Calculated properties

At the r²SCAN level, CsLi2Sb in Pmmn shows an effective mass of electrons of 0.28 mₑ.
At the rVV10 level, C4BiSbO6 in Cm, No. 8 (remark: doubtful: two programs disagree under rVV10) shows an effective mass of electrons of 1.37 mₑ.
According to r²SCAN, LiYRhSb in F-43m, No. 216 has an effective mass of electrons of 0.37 mₑ.
According to PBEsol, Ca2AlNO2 in Cmc21, No. 36 has an effective mass of electrons of 0.36 mₑ.
According to r²SCAN, Ga2BiSbO8 in Immm, No. 71 has an effective mass of electrons of 0.17 mₑ.
At the r²SCAN level, In2Ga2P3Sb in Cmm2, No. 35 shows an effective mass of electrons of 0.07 mₑ.
According to HLE16, CuHg2GaS4 in I-4, No. 82 has an effective mass of electrons of 0.17 mₑ.
According to LDA, Ra2LuBiO6 in Fm-3m has an effective mass of electrons of 0.26 mₑ.
At the vdW-DF2 level, K2MgGeSe3S in Cm, No. 8 shows an effective mass of electrons of 0.69 mₑ.
At the TM level, NaInS2 in I-42d, No. 122 (remark: doubtful: it relaxed to a cell whose proportions differ from the given one's by over 8%) shows an effective mass of electrons of 0.27 mₑ.
According to rVV10, Na3Sr3AsSb2 in P-62m has an effective mass of electrons of 0.11 mₑ.
According to PBEsol, Ti2Sn2PtS10 in P-3m1 (remark: doubtful: the gap is so narrow that the bands may be inverted) has an effective mass of electrons of 0.93 mₑ.
At the r²SCAN level, CsAg2Br3 in Immm shows an effective mass of electrons of 0.30 mₑ.
According to optB88-vdW, ScAl5N6 in P3m1, No. 156 has an effective mass of electrons of 1.00 mₑ.
According to LDA, KInCl4 in I-4, No. 82 has an effective mass of electrons of 0.52 mₑ.
According to mBEEF, Ba2MgO3 in Immm, No. 71 has an effective mass of electrons of 0.54 mₑ.
According to GLLB-SC, BiSbTe2Br2 in Pm, No. 6 has an effective mass of electrons of 0.22 mₑ.
At the PBEsol level, AuInS2 in R-3m, No. 166 shows an effective mass of electrons of 0.19 mₑ.
At the MN15-L level, Na2InBiCl6 in R3, No. 146 shows an effective mass of electrons of 1.13 mₑ.
At the LDA level, KAl2NbO6 in C2/m (remark: doubtful) shows an effective mass of electrons of 1.80 mₑ.
At the r²SCAN+D3(BJ)-ATM level, Li2Lu2STe3 in C2, No. 5 shows an effective mass of electrons of 0.77 mₑ.
According to LDA, SnGeSi2O8 in C2/m, No. 12 has an effective mass of electrons of 0.33 mₑ.
According to r²SCAN, Sn2Ge3SeTe4 in R3m, No. 160 has an effective mass of electrons of 0.31 mₑ.
At the SCAN+rVV10 level, Mg4TeS3 in Cm, No. 8 shows an effective mass of electrons of 0.28 mₑ.